DFT results

InSnSb in P3m1, Zn on the In site, 1 in 9
functional: r²SCAN+rVV10
density of states within about 0.4 eV of the Fermi energy: 0.421 states/eV per atom

Mo2ReS5Te in Cm, Sb on the Te site, 1 in 4
functional: rVV10
density of states within about 0.4 eV of the Fermi energy: 0.291 states/eV per atom

SrAg8Ga4 in C2/m, neutral Ga vacancy, 26-atom cell
functional: PBEsol
density of states within about 0.4 eV of the Fermi energy: 0.338 states/eV per atom

SrRh2P2 in I4/mmm, S substituting for P, 1 in 10
functional: r²SCAN+SOC
density of states within about 0.4 eV of the Fermi energy: 0.442 states/eV per atom

La3Pt3Ge in P-1, neutral La-site vacancy (15-fold site), 28-atom cell
functional: r²SCAN+rVV10
density of states within about 0.4 eV of the Fermi energy: 0.702 states/eV per atom

V6RhPt in Pm-3, Ir on the Rh site, 1 in 4
functional: AM05
density of states within about 0.4 eV of the Fermi energy: 1.121 states/eV per atom

Co3PtPd2 in P3m1, Zn substituting for Pd (site 1 of 2), 25% Zn
functional: r²SCAN+rVV10
density of states within about 0.4 eV of the Fermi energy: 0.858 states/eV per atom
spin polarization around the Fermi energy: -61.95 %
total magnetic moment per cell: 12.78 μB
maximum local spin moment: 2.143 μB

Pt3Ag5 in R-3m, neutral H interstitial, 32-atom cell
functional: vdW-DF2
density of states within about 0.4 eV of the Fermi energy: 0.383 states/eV per atom

ScPt2Zn3 in P6/mmm, neutral Zn antisite on the Pt site, 36-atom cell
functional: PBEsol
density of states within about 0.4 eV of the Fermi energy: 0.486 states/eV per atom

La5Pd2Ga in Fmmm, neutral Pd self-interstitial, 32-atom cell
functional: BEEF-vdW
density of states within about 0.4 eV of the Fermi energy: 1.122 states/eV per atom

Co2Ni6SiGe3 in Pm, neutral Si antisite on the Co site (next to 3 Ge, 8 Ni and 2 Si), 24-atom cell
functional: HSE06
density of states within about 0.4 eV of the Fermi energy: 0.304 states/eV per atom

Ca2HfPt7P3 in I-4m2
functional: r²SCAN+SOC
density of states within about 0.4 eV of the Fermi energy: 0.324 states/eV per atom

WPt9In2 in P4/mmm, Zn on the Pt site (site 1 of 4), 5.56% Zn
functional: LDA
density of states within about 0.4 eV of the Fermi energy: 0.528 states/eV per atom

La5Ga2 in C2/c, Cd on the Ga site, 1 in 8
functional: r2SCAN
remark: doubtful: the cells may differ in a second way, such as a distortion that only some of them made, so their differences needn't come from the stated change
density of states within about 0.4 eV of the Fermi energy: 1.075 states/eV per atom

Hf4CN in I41md, O substituting for N, 1 in 6
functional: r2SCAN
density of states within about 0.4 eV of the Fermi energy: 0.419 states/eV per atom

Cr3Si-type V3Pt, Sb on the Pt site, 1 in 8
functional: r²SCAN+SOC
density of states within about 0.4 eV of the Fermi energy: 1.034 states/eV per atom